1. one chlorine atom introduced into the amorphous Ta75Si25 structure, one supercell, lowest-energy site, neighbors Ta 2.35, Ta 2.38, Ta 2.38, Ta 2.40, Ta 2.47, Ta 2.48 Å: r²SCAN (remark: a most stable site has a host atom moved to another place, and a lower one may have been missed; a learned potential made the glass) frequency of the lowest of three localized Cl vibrations with the host held fixed 237 cm⁻¹, second-highest of the three vibrational frequencies of Cl in the frozen host 357 cm⁻¹, Cl vibrational frequency (frozen host, highest of three modes) 392 cm⁻¹